When the reaction Al(OiPr)* + 2 F* → Al vacancy + AlF2(OiPr)(g) at a top Al atom (originally bonded to 6 F) on sixfold-coordinated site on the α-AlF3 (01-12) surface (surface area of 1.92 nm² per cell) is calculated with ωB97M-V//r2SCAN+rVV10 (remark: not checked against measurements), the desorption energy (E_des) of the etch product is 6.12 eV.
When interstitial Sn diffusion in Ti2CN (#141) (chemically ordered alloy) is calculated with PBEsol on r2SCAN geometries (remark: not checked against measurements), the migration barrier within the (001) plane is 2.94 eV, the activation energy for migration in three dimensions is 3.15 eV and the solution energy at the highest saddle point, relative to bulk Sn is 15.21 eV.
When the N–N complex (N_O–N_O) in MgO (charge -1, spin 1/2, about D2h symmetry, nucleus: O with 6 Mg at 2.10 to 2.13 Å, 3.01 Å from the atom with the most spin, mean of 2 alike) is calculated with PBEsol on HSE06 geometries, the ¹⁷O Fermi contact term is -6.08 MHz, the anisotropic part b of the ¹⁷O hyperfine interaction (A∥ = a_iso + 2b) is -4.09 MHz, the ¹⁷O quadrupole coupling constant is -0.29 MHz and the N↑ − N↓ in the atom's Voronoi cell is 0.025 electrons.
When the gas-phase proton-transfer reaction MoHF5 + H2 → MoH2F4 + HF is calculated with ωB97X-D3(BJ) (remark: a species has a lower, rearranged form), the entropy change of the reaction at 298 K and 1 bar is 27.0 J/(mol K) and the vibrational zero-point term in ΔrH is 9.3 kJ/mol.
We ran ωB97M-V//ωB97X-D3(BJ) on the gas-phase oxidative addition of HBr to Mo(CO)5 to form MoHBr(CO)5 (remark: this method missed its lab check on transition metals' reaction enthalpies; the path may end in a higher isomer of the product) and found that its heat of reaction ΔH at 298 K is -104.1 kJ/mol, its Gibbs free energy of the products relative to the reactants at 100 °C and 1 bar is -53.0 kJ/mol, its Gibbs free energy of the products relative to the reactants at 200 °C and 1 bar is -39.0 kJ/mol, its Gibbs free energy of the products relative to the reactants at 300 °C and 1 bar is -25.0 kJ/mol and its Gibbs free energy of the products relative to the reactants at 400 °C and 1 bar is -11.1 kJ/mol.
We ran r2SCAN meta-GGA on (Li, Sc)-codoped w-ZnO with Li on 16.7% and Sc on 16.7% of cation sites (σ = 0, Zn32Li8Sc8O48 SQS (one configuration), homogeneous P reversal, wurtzite → h-BN-like → inverted wurtzite) (remark: not checked against measurements) and found that its activation barrier for ferroelectric switching is 28.5 meV per formula unit, its energy difference between the reversed and initial states at fixed dopant positions is 3.3 meV per formula unit and its Ps = ΔP/2 along the c axis is 67.0 μC/cm2.
When cation-codoped polar orthorhombic HfO2 containing Sc (6.25% of cation sites) and W (3.12% of cation sites) (fully relaxed, one Hf29Sc2WO64 SQS, uniform shift-across (SA) switching path through Pbcm, O passing through the cation planes) is calculated with DFT (PBEsol) (remark: not checked against measurements), the activation barrier for ferroelectric switching is 165.9 meV per formula unit, the energy difference between the reversed and initial states at fixed dopant positions is 1.4 meV per formula unit and the Ps = ΔP/2 along the c axis is 68.4 μC/cm2.
When the first-formed intermediate in the aqueous reaction of H3PO4 with the SiCN model cluster SiF3-N(CH3)2 that cleaves the silicon–nitrogen bond (3 further explicit waters, etchant at 1 mol/L, associative path; at this point: adduct) is calculated with ωB97M-V/SMD//B3LYP-D4, the Si-N WBO (bond to leaving group) is 0.46, the IAO charge on the central Si atom is 2.01 e, the q_IAO(leaving N) is -0.49 e and the Wiberg index of the Si–O bond just formed is 0.65.
We ran harmonic transition-state theory on RPBE//rev-vdW-DF2 on the reaction cyclo[C(CH2CH3)(SiI2)CHCHCHCH]* → (EtCp)* + SiI2* on Co/Si-terminated CoSi2(110) and found that its log10(kf/s⁻¹) at 200 °C is 11.0, its log10(kf/s⁻¹) at 300 °C is 11.7 and its log10(kf/s⁻¹) at 400 °C is 12.2.
When the band of the scissor of GeH2 bonded to two Ge (mixed with the scissor of GeH2 bonded to Ge; one mode per cell) at the reacting site after the step Ge2H6(g) → Ge2H5* + H* (at the two atoms of one dimer (bare Si and bare Ge)) on clean Si(001)-(2×1) surface (in-plane cell area of 2.4 nm²) is calculated with rev-vdW-DF2 (remark: not checked against measurements; the product may have lower forms), the infrared intensity I⊥ (per cell, field perpendicular to the surface plane) is 42 km/mol.
We ran harmonic transition-state theory on RPBE//rev-vdW-DF2 on the elementary step MoOCl4* → MoOCl3* + Cl* on the Si termination of Mo3Si(110) at 14.8 nm⁻² H precoverage (in-plane cell area 1.35 nm²) (remark: the layer rearranges into a higher form than its reference, and a lower one may exist; it may split as it lands; the saddle has no imaginary mode on a rigid slab; may be too fast, as any rise to the separated fragments isn't counted) and found that its log10(kf/s⁻¹) at 200 °C is 11.2, its log10(kf/s⁻¹) at 300 °C is 11.5 and its log10(kf/s⁻¹) at 400 °C is 11.6.
When the recoil ejection of H from the surface of aminated monoclinic HfO2(001) with 3.8 bridging NH2 per 100 Å² and 3.8 bridging OH per 100 Å² (H knocked outward at 0° to the surface normal, no atom higher, 1 H-N bond to the substrate, 1.06 nm² supercell at 0 K) is calculated with HSE06 on r2SCAN geometries (remark: not checked against measurements), the unrelaxed binding energy of H (cost of removal as a neutral atom, all atoms fixed) is 5.16 eV.
When an O atom (bonded to 1 In and 3 Zn; 3.42 Å from the defect) at an O vacancy with two H 4.1 and 4.2 Å away (charge 0; as two H on metals; the missing O was bonded to 4 In; the metals nearest to the vacant site are In at 2.3 Å, In at 2.6 Å, In at 2.6 Å, In at 2.8 Å and Zn at 3.0 Å) in amorphous In-Zn-O with In:Zn = 1:2 is calculated with r2SCAN meta-GGA (remark: such values missed their lab check; a learned potential made the glass), the ¹⁷O quadrupolar coupling constant C_Q is 1.76 MHz and the η (EFG) is 0.59.
We ran r2SCAN meta-GGA on V_O + F near the interface of o-Hf0.5Zr0.5O2(100) on amorphous Al2O3 (within non-crystalline Al2O3, 0.0 Å from interface no. 1) (remark: one site in one model; a lower structure may be missing; not checked against measurements) and found that its binding energy (positive if bound) relative to a free F atom (Fermi level at the VBM of orthorhombic Hf0.5Zr0.5O2) is 3.47 eV and its binding energy (positive if bound) relative to a free F atom (Fermi level at mid-gap of orthorhombic Hf0.5Zr0.5O2) is 5.69 eV.
When an O vacancy near the interface of amorphous Al2O3 on ZnO(11-20) (0.8 Å into the amorphous Al2O3 from interface 2, at a site bonded to 2 Al + 1 Zn) is calculated with r2SCAN meta-GGA (remark: one site in one model; one charge is only metastable; not converged with the cell's size; the same calculation in HSE06 missed its lab check), the (+1/0) charge transition level above the VBM of ZnO is 1.37 eV.
When perovskite CaTiO3 with 4 K on the Ca site and 4 Ta on the Ti site in 8 formula units (P1, one SQS, σij = 0) is calculated with r2SCAN+rVV10 (remark: not checked against measurements), the average bond length at the Ca sites is 2.567 Å, the min. Ca bond length is 2.400 Å, the CN_eff(Ca) is 8.9, the maximum displacement d_max of Ca from its ideal site is 0.25 Å, the average bond length at the K sites is 2.764 Å and the min. K bond length is 2.573 Å.
We ran HSE06+D3(BJ) on the (V_O + F) complex near the interface of an amorphous Al2O3 layer on SnO(001) (within non-crystalline Al2O3, 1.1 Å from interface no. 1) (remark: one site in one model; not checked against measurements) and found that its passivation energy referenced to molecular F2 (negative = exothermic, EF at mid-gap of SnO) is -5.85 eV and its passivation energy using HF, liberating 1/2 H2, negative when exothermic, with EF at gap centre of SnO is -2.94 eV.
When an O atom (neighbours In at 2.05 Å (which has 4 O), In at 2.14 Å (4 O), In at 2.24 Å (6 O), In at 2.51 Å (6 O); 1.92 Å from the defect) at an O vacancy with one H 3.8 Å away (charge -1; as H on metal; the missing O was bonded to 3 In; the metals nearest to the vacant site are In at 1.8 Å, In at 1.9 Å, In at 2.2 Å, In at 3.5 Å and In at 3.5 Å) in amorphous In2O3 is calculated with LAK ΔSCF on r2SCAN geometries (remark: not checked against measurements; a learned potential made the glass; it may ionize in a larger cell; metals trap two of the electrons, and in HSE06 such forms are almost never as stable as charge +1; without the cell's charged background, about 0.2 eV higher per unit of positive charge), the O 1s core-level shift (CLS) from the mean O binding energy in the pristine film is -0.37 eV.
We ran RPBE on r2SCAN geometries on vacancy-mediated migration of Na in OsAl (#221) (on the Os sublattice, in a pair with one Os vacancy) (remark: not checked against measurements) and found that its vacancy–solute binding energy, positive for attraction is 0.39 eV.
When vacancy-mediated migration of Sb in W2C (#162) (on the W sublattice, in a pair with one W vacancy) is calculated with PBEsol on r2SCAN geometries (remark: not checked against measurements; the host rearranges differently round the pair and the lone vacancy), the vacancy–solute binding energy, positive for attraction is 1.84 eV.
We ran r2SCAN on HSE06 geometries on Nb at the Zr position (Nb_Zr) in m-ZrO2 (charge -1, spin 1, about C1 symmetry, nucleus: O with 3 Zr at 2.14 to 2.22 Å and 1 Nb at 2.27 Å, 2.27 Å from the atom with the most spin) and found that its ¹⁷O quadrupole coupling constant is -1.20 MHz and its N↑ − N↓ in the atom's Voronoi cell is 0.044 electrons.
When the C–O complex (C_N–O_N) in AlN (charge -1, spin 1/2, about Cs symmetry, nucleus: O with 4 Al at 1.84 to 2.03 Å, part of the defect, 2.02 Å from the atom with the most spin) is calculated with HSE06 hybrid DFT (remark: this charge is never the stable one), the ¹⁷O HFC principal value Aii (lowest in magnitude) is -211 MHz, the ¹⁷O A-tensor eigenvalue of intermediate magnitude is -211 MHz, the largest-magnitude principal value of the ¹⁷O hyperfine tensor is -241 MHz and the A_iso^core(¹⁷O) is 4.28 MHz.
When a Sb vacancy defect (Vac_Sb) in GaSb (charge +1, atom: Ga with 3 Sb at 2.60 to 2.61 Å, 3.2 Å from the defect) is calculated with r2SCAN ΔSCF (remark: such values missed their lab check, which had only other elements; one k-point can split like atoms by about 0.3 eV; less sure, as charge may have moved towards the hole), the ΔBE(Ga 2p) vs. defect-free bulk is 0.60 eV and the ΔEB(Ga 2p) due to final-state effects (vs. the pristine host) is -0.08 eV.
We ran r2SCAN+rVV10 on the ligand transfer F* + Al(CH3)3 → CH3* + AlF(CH3)2, which hands CH3 to a top Al atom (originally bonded to 2 O and 2 F; already with 1 CH3 in place of as many F) on (0001) surface of fluorinated α-Al2O3, 10.2 F atoms/nm² (surface area of 1.37 nm² per cell) (remark: the saddle may be that of another motion; the starting surface has a lower form) and found that its q_Bader(F, reacting atom) at the TS is -0.93 e and its q_Bader(C, reacting atom) at the TS is -0.74 e.
When Mg/Ti co-substituted AlN in the layered hexagonal phase, kept flat, with cation-site fractions of 16.7% and 16.7%, respectively (in-plane cell vectors of the wurtzite phase's (0001) plane scaled by 0% biaxial strain, one special quasi-random Al32Mg8Ti8N48 cell) is calculated with r2SCAN meta-GGA (remark: not checked against measurements), the cell parameter a is 3.189 Å and the lattice constant c is 4.421 Å.
We ran r2SCAN+rVV10 on the band of the rock of CH3 bonded to N (the 2nd highest in wavenumber of 3 such; 4 modes per cell) at the reacting site after the step Hf(NMe2)4 → Hf(NMe2)3* + NMe2* on clean Al(111) (in-plane cell area of 1.1 nm²) (remark: such values missed their lab check in r2SCAN+rVV10; the product may have lower forms) and found that its intensity-weighted harmonic frequency ΣI_iω_i/ΣI_i is 1142 1/cm and its harmonic band position after H → D exchange is 919 1/cm.
When a free-standing [100] NW (diameter 1.03 nm) of ZrN (#225) (32 atoms per unit cell, composition Zr16N16) is calculated with PBEsol + non-self-consistent spin-orbit coupling on rescaled r2SCAN geometries, the density of states at the Fermi level is 0.581 states/(eV atom).
We ran r2SCAN meta-GGA on an O atom (bonded to 4 In at 2.13 to 2.40 Å) (the lower in coupling of 2 such) in amorphous In-Zn-O with In:Zn = 5:1 (quenched sample no. 5, free of defects) (remark: such values missed their lab check; a learned potential made the glass) and found that its ¹⁷O quadrupolar coupling constant C_Q is 2.15 MHz and its η (EFG) is 0.30.
When asymmetric CSL boundary of fcc Ir with an C interstitial, Σ75, 52.2°, (3 -4 0)/(2 -11 10) (MLFF-screened site, rank 145 out of 160 counting from the most stable, areal solute concentration 0.9 atoms/nm²) is calculated with PBEsol + Landauer transport (remark: the same calculation in r2SCAN missed its lab check on pure metals' clean boundaries; it moved off that site as it relaxed), the impurity-induced excess boundary resistance (resistance × area) is 0.031 fΩ m², the areal resistance is 0.603 fΩ m², the ⟨R⟩ for electrons impinging from the (3 -4 0) grain is 55.5 %, the ⟨R⟩ for electrons impinging from the (2 -11 10) grain is 54.9 % and the ballistic Landauer conductance per unit area is 0.9155 ×10¹⁵ S/m².
We ran DFT (PBEsol) on Hf0.5Zr0.5O2:Sr (Pca2₁, 3.12% cation-site substitution, 1.56% of O sites vacant for charge balance) (in-plane lattice fixed to the polar phase's (001) plane at +2% biaxial strain, most stable orientation of this phase, one Zr16Hf15SrO63 special quasirandom structure) (remark: not checked against measurements) and found that its energy relative to the polar o-phase (Pca2_1) film is -14.1 meV per formula unit.
When Li/Ti co-substituted GaN in the layered hexagonal phase, kept flat, with cation-site fractions of 8.33% and 16.7%, respectively (zero stress, one Ga36Ti8Li4N48 special quasirandom structure (SQS)) is calculated with DFT (PBEsol) (remark: not checked against measurements), the cell parameter a is 3.352 Å and the lattice constant c is 4.536 Å.
We ran r2SCAN meta-GGA on an O atom (bonded to 1 In and 2 Ga; 2.79 Å from the defect) at interstitial H (charge -1; as a hydroxyl; nearest metals Ga at 2.3 Å, Ga at 2.4 Å, Ga at 2.6 Å, Ga at 3.0 Å and In at 3.3 Å) in amorphous In-Ga-O with In:Ga = 1:2 (remark: not checked against measurements; a learned potential made the glass; metals trap two of the electrons, and in HSE06 such forms are almost never as stable as charge +1; without the cell's charged background, about 0.2 eV higher per unit of positive charge; with the core hole its sign may differ) and found that its initial-state chemical shift of the O 1s binding energy from its mean in the defect-free film is -0.19 eV and its O 1s binding energy shift in the initial-state approximation, relative to the same atom without the defect is -0.15 eV.